GGA-PBEsol predicts that CoNiAgCu (Pmm2, #25) has a VRH Poisson's ratio of 0.350, a polycrystalline longitudinal elastic wave velocity vl of 5.057 km/s, a polycrystalline transverse sound velocity of 2.428 km/s and a Debye temperature from elastic wave velocities of 352.0 K. LDA gives LaLuMn2Al6 (Fm-3m, #225) a VRH Poisson's ratio of 0.275, a polycrystalline longitudinal elastic wave velocity vl of 5.595 km/s, a polycrystalline transverse sound velocity of 3.116 km/s and a Debye temperature from elastic wave velocities of 393.2 K. MACE-MPA-0 (machine-learned potential) gives NiF3 (Pm-3m) (on the lattice of TiF3) a VRH Poisson's ratio of 0.184, a polycrystalline longitudinal elastic wave velocity vl of 5.497 km/s, a polycrystalline transverse sound velocity of 3.420 km/s and a Debye temperature from elastic wave velocities of 449.9 K. r²SCAN predicts that ordered W0.5Mo0.5 (Fd-3m, #227) has a VRH Poisson's ratio of 0.291, a polycrystalline longitudinal elastic wave velocity vl of 5.760 km/s, a polycrystalline transverse sound velocity of 3.128 km/s and a Debye temperature from elastic wave velocities of 414.3 K. GGA-PBEsol predicts that WLi6 (Fm-3m, #225) has a VRH Poisson's ratio of 0.268, a polycrystalline longitudinal elastic wave velocity vl of 3.828 km/s, a polycrystalline transverse sound velocity of 2.156 km/s and a Debye temperature from elastic wave velocities of 271.3 K. GGA-PBEsol gives MgZn5Se2Te4 (P3m1, #156) (using the MgCd5Se2Te4 cell parameters) (remark: doubtful) a VRH Poisson's ratio of 0.180, a polycrystalline longitudinal elastic wave velocity vl of 3.142 km/s, a polycrystalline transverse sound velocity of 1.962 km/s and a Debye temperature from elastic wave velocities of 203.3 K. r²SCAN predicts that CaIn (Pm-3m) (on the lattice of CaLi) (remark: doubtful) has a VRH Poisson's ratio of 0.216. r²SCAN predicts that InSbTe2 (P4/mmm, #123) (remark: doubtful) has a VRH Poisson's ratio of 0.346, a polycrystalline longitudinal elastic wave velocity vl of 3.293 km/s, a polycrystalline transverse sound velocity of 1.598 km/s and a Debye temperature from elastic wave velocities of 170.4 K. r²SCAN gives Ba4AsTe3 (Pm-3m, #221) (using the Ba4AsSe3 cell parameters) a VRH Poisson's ratio of 0.348. r²SCAN predicts that antiperovskite Lu3AlC has a VRH Poisson's ratio of 0.167, a polycrystalline longitudinal elastic wave velocity vl of 4.779 km/s, a polycrystalline transverse sound velocity of 3.022 km/s and a Debye temperature from elastic wave velocities of 358.0 K. PBEsol+D3(BJ) predicts that sodium hydride (Fm-3m, #225) has a VRH Poisson's ratio of 0.166, a polycrystalline longitudinal elastic wave velocity vl of 6.181 km/s, a polycrystalline transverse sound velocity of 3.911 km/s and a Debye temperature from elastic wave velocities of 547.7 K. GGA-PBEsol gives Hf3Pd (Pm-3n, #223) a VRH Poisson's ratio of 0.377, a polycrystalline longitudinal elastic wave velocity vl of 3.690 km/s, a polycrystalline transverse sound velocity of 1.639 km/s and a Debye temperature from elastic wave velocities of 205.8 K. r²SCAN predicts that Rb2SeI6 (Fm-3m, #225) has a VRH Poisson's ratio of 0.290, a polycrystalline longitudinal elastic wave velocity vl of 2.131 km/s, a polycrystalline transverse sound velocity of 1.158 km/s and a Debye temperature from elastic wave velocities of 110.4 K. GGA-PBEsol predicts that zinc-blende Si0.5Ge0.5 (F-43m, #216) has a VRH Poisson's ratio of 0.220, an empirically estimated Vickers hardness of 8.497 GPa, a polycrystalline longitudinal elastic wave velocity vl of 6.339 km/s, a polycrystalline transverse sound velocity of 3.799 km/s and a Debye temperature from elastic wave velocities of 450.4 K. rVV10 gives SnVS2Se2 (P-3m1, #164) a VRH Poisson's ratio of 0.279. GGA-PBEsol gives MgHf3N4 (Pm-3m) a VRH Poisson's ratio of 0.209, a polycrystalline longitudinal elastic wave velocity vl of 6.651 km/s, a polycrystalline transverse sound velocity of 4.034 km/s and a Debye temperature from elastic wave velocities of 594.2 K. GGA-PBEsol predicts that Rh2CoPb (I4/mmm, #139) has a VRH Poisson's ratio of 0.360, a polycrystalline longitudinal elastic wave velocity vl of 4.559 km/s, a polycrystalline transverse sound velocity of 2.134 km/s and a Debye temperature from elastic wave velocities of 290.6 K. HSE12 gives HfBi (P213, #198) a VRH Poisson's ratio of 0.281, a polycrystalline longitudinal elastic wave velocity vl of 3.646 km/s, a polycrystalline transverse sound velocity of 2.014 km/s and a Debye temperature from elastic wave velocities of 232.7 K. vdW-DF3-opt2 gives KHgF3 (Pm-3m, #221) a VRH Poisson's ratio of 0.400, a polycrystalline longitudinal elastic wave velocity vl of 3.732 km/s, a polycrystalline transverse sound velocity of 1.525 km/s and a Debye temperature from elastic wave velocities of 193.5 K. r²SCAN predicts that MoCr4In (F-43m, #216) has a VRH Poisson's ratio of 0.310, a polycrystalline longitudinal elastic wave velocity vl of 6.476 km/s, a polycrystalline transverse sound velocity of 3.398 km/s and a Debye temperature from elastic wave velocities of 476.2 K. r²SCAN predicts that Mo3Co2Cu3 (R32, #155) has a VRH Poisson's ratio of 0.369, a polycrystalline longitudinal elastic wave velocity vl of 5.489 km/s, a polycrystalline transverse sound velocity of 2.500 km/s and a Debye temperature from elastic wave velocities of 356.8 K. r²SCAN predicts that rock-salt indium(III) arsenide (Fm-3m, #225) has a VRH Poisson's ratio of 0.302, a polycrystalline longitudinal elastic wave velocity vl of 4.116 km/s, a polycrystalline transverse sound velocity of 2.192 km/s and a Debye temperature from elastic wave velocities of 256.6 K. In experiments on InAs (F-43m), the Poisson's ratio is 0.28 (polycrystal), the longitudinal speed of sound is 4.35 km/s and the transverse speed of sound is 2.35 km/s. In experiments on InAs (zinc blende, F-43m), the Debye temperature is 247 K. GGA-PBEsol predicts that BaSrAgP (F-43m, #216) has a VRH Poisson's ratio of 0.252, a polycrystalline longitudinal elastic wave velocity vl of 3.701 km/s, a polycrystalline transverse sound velocity of 2.132 km/s and a Debye temperature from elastic wave velocities of 232.8 K. GGA-PBEsol predicts that Ba4Al6O12Se (I-43m, #217) has a VRH Poisson's ratio of 0.306, a polycrystalline longitudinal elastic wave velocity vl of 5.993 km/s, a polycrystalline transverse sound velocity of 3.167 km/s and a Debye temperature from elastic wave velocities of 396.5 K. GGA-PBEsol gives VSn (P213, #198) (using the VGe cell parameters) a VRH Poisson's ratio of 0.374, a polycrystalline longitudinal elastic wave velocity vl of 6.647 km/s, a polycrystalline transverse sound velocity of 2.980 km/s and a Debye temperature from elastic wave velocities of 415.6 K. WC gives Ag9NTe3 (Pm-3m, #221) a VRH Poisson's ratio of 0.441, a polycrystalline longitudinal elastic wave velocity vl of 3.311 km/s, a polycrystalline transverse sound velocity of 1.077 km/s and a Debye temperature from elastic wave velocities of 133.4 K. r²SCAN gives Si3Sb4 (P-43m, #215) a VRH Poisson's ratio of 0.259, a polycrystalline longitudinal elastic wave velocity vl of 4.160 km/s, a polycrystalline transverse sound velocity of 2.372 km/s and a Debye temperature from elastic wave velocities of 258.0 K. r2SCAN+D3(BJ) gives tetrafluorosilane (I-43m, #217) a VRH Poisson's ratio of 0.296. LDA predicts that RuNi3 (Pm-3m, #221) has a VRH Poisson's ratio of 0.318, a polycrystalline longitudinal elastic wave velocity vl of 6.429 km/s, a polycrystalline transverse sound velocity of 3.321 km/s and a Debye temperature from elastic wave velocities of 500.5 K. SOGGA gives Ru3GaC (Pm-3m, #221) a VRH Poisson's ratio of 0.287, a polycrystalline longitudinal elastic wave velocity vl of 6.803 km/s, a polycrystalline transverse sound velocity of 3.716 km/s and a Debye temperature from elastic wave velocities of 531.9 K. r²SCAN gives Cr2NiAg (P4/mmm, #123) a VRH Poisson's ratio of 0.290. GGA-PBEsol gives PtFePdNi (P2/m, #10) a VRH Poisson's ratio of 0.315, a polycrystalline longitudinal elastic wave velocity vl of 5.159 km/s, a polycrystalline transverse sound velocity of 2.680 km/s and a Debye temperature from elastic wave velocities of 378.3 K.